formula	space group	theory	remark	result
ZrPt8	#139	GFN1-xTB (tight binding)	-	lowest optical phonon at the zone centre (negative if imaginary) 71.11 cm⁻¹
Zr3CoAu5Al3	#44	HSEsol+SOC	-	density of states within about 0.4 eV of the Fermi level 0.262 states/eV per atom
Cd3IrAu2	#123	r²SCAN	without LO-TO splitting	highest zone-center phonon 169 cm⁻¹
TaNbAl	#107	WC	-	density of states within about 0.2 eV of the Fermi level 1.042 states/eV per atom; mean Fermi velocity 2.816 10⁵ m/s